Computed values

| Formula | System | Method | Remark | ZPE [eV] |
|---|---|---|---|---|
| gaseous As(NH2)(NHtBu)2 | name: aminobis(tert-butylamino)arsine | ωB97X-D3(BJ) | - | 8.303 |
| gaseous Y(NH2)(NMe2)2⁺ | doublet, cation of: amidobis(dimethylamido)yttrium | ωB97X-D3(BJ) | - | 5.051 |
| gaseous As(NH2)(OtBu)2⁺ | doublet, cation of: aminobis(tert-butoxy)arsine | ωB97X-D3(BJ) | - | 7.618 |
| gaseous Co(CO)2(NO)(py)⁻ | doublet, in loosely held pieces, anion of: dicarbonyl(nitrosyl)(pyridine)cobalt | ωB97X-D3(BJ) | - | 3.064 |
| gaseous Ni(CO)3(py)⁻ | doublet, in loosely held pieces, anion of: tricarbonyl(pyridine)nickel | ωB97X-D3(BJ) | - | 3.074 |
| gaseous Sn(OH)(iPr-amd) | name: (N,N'-diisopropylacetamidinato)(hydroxo)tin | ωB97X-D3(BJ) | - | 7.033 |
| gaseous ScH(NEtMe)2⁺ | doublet, rearranged, cation of: bis(ethylmethylamido)hydridoscandium | ωB97X-D3(BJ) | - | 6.130 |
| gaseous Te(NH2)(NHtBu)⁺ | doublet, cation of: amido(tert-butylamido)tellurium | ωB97X-D3(BJ) | the ion is at best metastable | 4.479 |